DFT results

Crystal & System & Functional & Remark & Minimum Ru(molecule)–Mo(surface) distance [Å] \\
\hline
Mo(110) (clean surface) & tricarbonyl(trimethylenemethane)ruthenium adsorbed on a full inhibitor layer of trimethoxy(propyl)silane (bound by Si(nPr)(OMe)3 → SiC5H13O2* + CH2O* + ½ H2; 2.0 per nm²), less one molecule per cell,, supercell area of 1.54 nm² & r²SCAN+rVV10 & the adsorbed molecule has taken so much charge that it has all but reacted & 2.61 \\